{"formula": "KNaSr2Cl6", "sg": "R3", "xc": "r2SCAN", "CBM effective mass [mₑ]": 0.45}
{"formula": "stannous oxide (SnO)", "sg": "Pmn2_1", "case": "-1% biaxial strain in the (100) plane", "xc": "TASK", "CBM effective mass [mₑ]": 0.36}
{"formula": "MgSn2O3", "sg": "C2/m", "xc": "HSE06+D3", "CBM effective mass [mₑ]": 0.63}
{"formula": "YMoN3", "sg": "Ama2", "xc": "r2SCAN", "remark": "doubtful", "CBM effective mass [mₑ]": 0.69}
{"formula": "Zn2Cd2SSe3", "sg": "P-42_1m", "xc": "PBEsol", "CBM effective mass [mₑ]": 0.08}
{"formula": "Li2YAsO4", "sg": "P2/m", "xc": "r2SCAN", "remark": "doubtful", "CBM effective mass [mₑ]": 0.63}
{"formula": "wolframite indium tantalate", "case": "+1% biaxial strain in the (001) plane, other dimensions held", "xc": "r2SCAN", "CBM effective mass [mₑ]": 1.03}
{"formula": "Al6Se5S", "sg": "P3m1", "case": "+3% biaxial strain in the (0001) plane, other dimensions held", "xc": "GLLB-SC", "CBM effective mass [mₑ]": 0.54}
{"formula": "Pb4GeS2Se3", "sg": "R-3m", "xc": "optB88-vdW", "remark": "doubtful", "CBM effective mass [mₑ]": 0.15}
{"formula": "InGaO3", "sg": "P6_1", "case": "-3% uniaxial strain along [0001], other dimensions held", "xc": "PBEsol", "CBM effective mass [mₑ]": 0.31}
{"formula": "BaLa2O4", "sg": "Cmcm", "case": "+1.5% uniaxial strain along [100], other dimensions held", "xc": "vdW-DF-C09", "CBM effective mass [mₑ]": 0.75}
{"formula": "Li2O", "sg": "Pnma", "xc": "AM05", "CBM effective mass [mₑ]": 0.77}
{"formula": "Mg2SiS4", "sg": "P-3m1", "case": "+1% uniaxial strain along [11-20]", "xc": "HSE06", "CBM effective mass [mₑ]": 0.32}
{"formula": "TiAs2O6F2", "sg": "P-3m1", "case": "on the lattice of TiP2O6F2", "xc": "rev-vdW-DF2", "remark": "doubtful", "CBM effective mass [mₑ]": 0.83}
{"formula": "GaAl3P2Sb2", "sg": "Amm2", "case": "-3% uniaxial strain along [001], other dimensions held", "xc": "r2SCAN", "CBM effective mass [mₑ]": 0.22}
{"formula": "C12H16CdN2S8", "sg": "C2/m", "case": "-0.8% biaxial strain in the (010) plane", "xc": "rVV10", "CBM effective mass [mₑ]": 1.46}
{"formula": "HfSn2ZrSe8", "sg": "P3m1", "xc": "mBEEF", "CBM effective mass [mₑ]": 0.49}
{"formula": "KHgN3O6", "sg": "R3", "xc": "vdW-DF-cx", "CBM effective mass [mₑ]": 1.01}
{"formula": "PbSrSTe", "sg": "R3m", "xc": "r2SCAN", "CBM effective mass [mₑ]": 0.24}
{"formula": "PbMgZnSe3", "sg": "P3m1", "xc": "PBEsol", "CBM effective mass [mₑ]": 0.55}
{"formula": "C2H8ClN5O", "sg": "P-1", "case": "-3% uniaxial strain along [001]", "xc": "r²SCAN+D4", "remark": "doubtful", "CBM effective mass [mₑ]": 4.49}
{"formula": "In2Si2O7", "sg": "P21/m", "case": "+1.5% uniaxial strain along [100]", "xc": "optB88-vdW", "CBM effective mass [mₑ]": 0.33}
{"formula": "CaBiPO6", "sg": "P312", "xc": "r2SCAN", "CBM effective mass [mₑ]": 0.50}
{"formula": "C18H10Cl2", "sg": "P-1", "xc": "r²SCAN+D3(BJ)-ATM", "remark": "doubtful", "CBM effective mass [mₑ]": 4.51}
{"formula": "CaIn2Po4", "sg": "I422", "xc": "r2SCAN", "CBM effective mass [mₑ]": 0.18}
{"formula": "Sr2ZrHfO6", "sg": "Fm-3m", "xc": "r²SCAN+rVV10", "CBM effective mass [mₑ]": 0.50}
{"formula": "Cd2TeSO8", "sg": "P-4m2", "xc": "SOGGA", "CBM effective mass [mₑ]": 0.46}
{"formula": "BeHgZn2Se4", "sg": "R3m", "xc": "r2SCAN", "CBM effective mass [mₑ]": 0.11}
{"formula": "NS3F", "sg": "Pc", "xc": "GLLB-SC", "remark": "doubtful", "CBM effective mass [mₑ]": 1.62}
{"formula": "CsSrCaO6Cl", "sg": "R3", "xc": "PBEsol", "CBM effective mass [mₑ]": 0.77}
{"formula": "C10H8N6", "sg": "P21", "case": "at 1 GPa", "xc": "HISS", "CBM effective mass [mₑ]": 3.25}
{"formula": "Sn2ZrSSe5", "sg": "P3m1", "xc": "mTASK", "CBM effective mass [mₑ]": 0.46}